Simulation summary

formula	space group	case	method	result
orthorhombic HfSnS4	Pmma	-	r²SCAN	calculated band gap 0.61 eV
orthorhombic Cd3CoSe2S2	Amm2	spin-restricted	RPBE	energy relative to the ferromagnetic start 868.5 meV per Co atom